DFT results

When triclinic NaMnFeO<sub>3</sub> (P1, No. 1) is calculated with r2SCAN+U, the formation energy from the elements is -1.8 eV atom⁻¹.
When an orthorhombic VNiB(210) slab (Pnma, No. 62) (without spin polarization) is calculated with r2SCAN meta-GGA, the E<sub>surf</sub> is 3.0 J/m^2.
When orthorhombic CsFeSiO<sub>4</sub> (Imm2, No. 44) is calculated with HSE06 hybrid DFT, the calculated VBM–CBM gap is 4.9 eV.
When orthorhombic MgGe<sub>2</sub>Se<sub>5</sub> (Cmcm, No. 63) is calculated with r2SCAN+rVV10, the density is 4.38 g/cm^3 and the E<sub>coh</sub> is 3.49 eV atom⁻¹.
We ran r2SCAN+rVV10 on InSb3 (R-3m) and found that its formation energy from the elements is 0.0 eV atom⁻¹.
We ran r2SCAN meta-GGA on orthorhombic Hf<sub>2</sub>TiO<sub>6</sub> (Pbcn, No. 60) and found that its calculated smallest direct gap is 3.84 eV.
We ran PBEsol+DMFT at 600 K with a fixed double counting, paramagnetic on hexagonal Ta<sub>2</sub>MoFe<sub>6</sub> (P6<sub>3</sub>/mmc, No. 194) (double counting: fixed, bands: pbesol, kelvin: 600) and found that its PM-state E<sub>gap</sub> (DMFT) is 0.0 eV, its DMFT mass renormalization is 2.02, its γ<sub>DMFT</sub> per f.u. is 92.1 mJ/(mol K²), its largest PM-state long-lived site magnetic moment along one axis calculated with DMFT is 0.88 μ_B and its largest single-axis instantaneous local moment from dynamical mean-field theory is 2.01 μ_B.
We ran r2SCAN meta-GGA on a rhombohedral YIrW<sub>3</sub>O<sub>12</sub>(01-12) slab (R-3, No. 148) and found that its VBM depth below vacuum is 6.4 eV.
We ran r2SCAN meta-GGA on orthorhombic ThFe (Cmcm, No. 63) and found that its magnetic moment is 0.0 μB per atom.
When rhombohedral CuFe(BO<sub>3</sub>)<sub>2</sub> (R-3, No. 148) is calculated with r2SCAN+U, the atomic volume is 9 Å^3/atom.
When monoclinic Ag<sub>2</sub>CoGe<sub>2</sub>Te<sub>5</sub> (P2<sub>1</sub>, No. 4) is calculated with r2SCAN+rVV10, the density is 6.91 g/cm^3, the signed distance to the hull of all other phases (positive above) is 124 meV/atom, the E<sub>coh</sub> is 3.18 eV atom⁻¹ and the Fermi-level density of states is 0.14 per eV per atom.
When the (201) surface of NaBi (P4/mmm) is calculated with r2SCAN+rVV10, the E<sub>surf</sub> is 0.5 J/m^2.